Computed values

At the GFN1-xTB (tight binding) level, a two-dimensional (2D) nanosheet of MoSSe (+1.2% biaxial strain in its plane) (remark: without LO-TO splitting) shows a highest-frequency Γ mode without LO–TO splitting of 375 1/cm. According to PBEsol, trigonal platinum dibismuthide [P-3m1] (remark: doubtful: it includes the strain energy of another functional's geometry) has an energy relative to the P31m phase of 25.28 meV/atom.